Computed values

alpha-quartz silicon(IV) oxide (P3221), As–N defect pair (As_Si–N_O), charge +1, spin 1/2, about C1 symmetry, nucleus: O with 1 Si at 1.67 Å and 1 As at 1.68 Å, 2.75 Å from the atom with the most spin
functional: r²SCAN on HSE06 geometries
remark: in a test radical the isotropic part was over 25% off the all-electron value
¹⁷O Fermi contact term: -10.9 MHz
b(¹⁷O) in A∥ = a + 2b: -5.87 MHz

monoclinic hafnium(IV) oxide (P21/c), Nb atom occupying a Hf lattice site, charge -1, spin 1, about C1 symmetry, nucleus: O with 3 Hf at 2.13 to 2.21 Å and 1 Nb at 2.22 Å, 2.22 Å from the atom with the most spin
functional: r²SCAN on HSE06 geometries
remark: in a test radical the isotropic part was over 25% off the all-electron value
¹⁷O Fermi contact term: -1.57 MHz
b(¹⁷O) in A∥ = a + 2b: -1.68 MHz